According to transition-state theory on HSE06-D3(BJ)//r²SCAN+rVV10, the reaction C11H19O2* + H* → Hthd at a full inhibitor layer of 2,2,6,6-tetramethyl-3,5-heptanedione (enol) (bound by Hthd + OH* → C11H19O2* + H2O; 1.8 per nm²) on amorphous Al2O3 with 7.2 OH per nm² (1.11 nm² cell) (remark: r2SCAN+rVV10 missed its lab check on layers' densities and losses; one patch of a glass that a learned potential made; the slab has a lower form) has an Ea,des of the gaseous product at 250 °C (Arrhenius) of 1.26 eV and a log10 of the first-order rate constant for desorption of the gaseous product in s⁻¹ at 250 °C of 6.3.